Simulation summary

Formula, Space group, System, Functional, Remark, Result, measured
RbNiPF6, "P3, #143", -, r2SCAN+rVV10, -, ΔHf -2.38 eV atom⁻¹, -
GaAl3P2As2, "Amm2, #38", pressure: 6 GPa, HSE06, -, calculated VBM–CBM gap 1.80 eV, -
GaAl2PAs2, Imm2, -, MN12-SX, -, calculated lowest direct bandgap 2.487 eV, -
Zn2SbBr, "P-4m2, #115", -, DD-RSH-CAM, -, calculated VBM–CBM gap 1.80 eV, -
RhSc2AlS6, "R-3, #148", -, PBEsol, -, directionally averaged hole effective mass (harmonic mean) 0.697 m0; G_VRH 40.13 GPa; E_VRH 102.6 GPa; elastic stiffness c11 127.6 GPa; elastic stiffness c12 42.84 GPa; elastic stiffness c13 58.93 GPa, -
LaCuP, I41md, -, PBEsol, -, calculated VBM–CBM gap 0.00 eV, -
TlAlCl2F4, "C2/m, #12", -, LDA, -, calculated lowest direct bandgap 1.474 eV, -
HfVTi2N4, "Pmm2, #25", -, r2SCAN+D3(BJ)+SOC, -, ΔHf -1.70 eV atom⁻¹, -
LuSc3S3O4, "Amm2, #38", -, MACE-MPA-0+D3(BJ) (machine-learned potential), doubtful: the cell and its end members may not have kept one structure, excess enthalpy over a mechanical mixture of Amm2 Lu4S3O4 and Amm2 Sc4S3O4 12.75 meV atom⁻¹, -
SrMg2Y, "Fm-3m, #225", -, PBEsol, -, ΔHf -0.01 eV atom⁻¹, -
MgTl2S4, "R-3m, #166", -, r2SCAN, -, electron effective mass 0.13 m0, -
Mg2TiO4 (magnesium orthotitanate), "P-3m1, #164", shear strain of +4.5% between the [1-100] and [0001] directions, r2SCAN+D3(BJ)-ATM, -, minimum optical phonon frequency ω_min at the Γ point (imaginary modes negative) 94.66 cm^-1; ⟨ε∞⟩ 3.297; long-wavelength refractive index n∞ averaged over polarisation directions 1.816, "unstrained Mg2TiO4 (cubic, Fd-3m): refractive index 1.959 (at 589 nm)"
Y3NiAl3Ge2, "P-62m, #189", -, r2SCAN, -, electron-phonon resistivity at 300 K 47.3 μΩ cm, -
Na2Ta2SeS3, "P3m1, #156", -, PET-OMat-S (machine-learned potential), without LO-TO splitting, highest optical phonon frequency at Γ 367 cm^-1, -
Nb5In, "P4/mmm, #123", -, PET-MAD-S 1.6 (machine-learned potential), -, elastic stiffness c44 21.46 GPa; Hill-averaged Poisson ratio 0.392; isotropic aggregate VP 4.429 km s⁻¹; isotropic aggregate VS 1.867 km s⁻¹; elastic-constant Debye temperature TD 236.5 K, -
Ba2SrZn, "P4/mmm, #123", -, PBEsol, -, electronic density of states near the Fermi level (within about 0.2 eV) 1.167 states/eV per atom; mean Fermi velocity ⟨vF⟩ 2.876 10⁵ m/s; G_VRH 10.15 GPa; E_VRH 24.80 GPa; elastic stiffness c11 33.07 GPa; elastic stiffness c12 6.23 GPa, -